Compound & Symmetry & Theory & Remark & top zone-centre optical mode [cm-1] \\
\hline
monoclinic Sc$_{2}$BN$_{3}$ & C2/m, No. 12 & PET-OMAD-S (machine-learned potential) & without LO-TO splitting & 957 \\